DFT results

With AM05, we obtain for Fe3Mn (P2/m) a density of states within about 0.2 eV of the Fermi level of 1.065 states/eV per atom, a mean Fermi velocity of 2.514 10⁵ m/s, a spin polarisation near the Fermi level of 43.28 % and a largest spin moment on one atom of 2.175 μB.

Calculations on Sr4Ti3O10 (I4/mmm) (+0.8% uniaxial strain along [100]) with PET-OMat-S (machine-learned potential) yield a volume of 13.0 Å³/atom.

Calculations on a two-dimensional crystal of WPI (lattice fixed to that of WPBr) with r²SCAN (remark: doubtful) yield an ionization potential of 6.00 eV.

With GGA-PBEsol, we obtain for C54-titanium disilicide ((001)-plane biaxial strain: +2%) a longest distance from Ti to its first shell of neighbours of 2.798 Å and a strain normal to the (001) plane of -0.609 %.

Calculations on GaIn2Sb3 (I-4m2) with PET-MAD-S 1.6 (machine-learned potential) (remark: without LO-TO splitting) yield a highest zone-center phonon of 203 cm-1.

With vdW-DF-C09, we obtain for SnNiLa2O6 (P21/c) (opposite spins on successive (001) layers) a magnetic moment of 0.00 μB/atom.

Calculations on MnRuLa2O6 (Fm-3m) with CHGNet 0.3.0 (machine-learned potential) yield a volume of 12.9 Å³/atom.

Calculations on modified spinel magnesium orthosilicate (uniaxial [001] strain of +1%) with HSE06@PBE yield a calculated band gap of 6.59 eV. Experimentally, unstrained Mg2SiO4 (forsterite, Pnma) has a band gap of 8.7 eV (300 K, normal-incidence specular reflectance).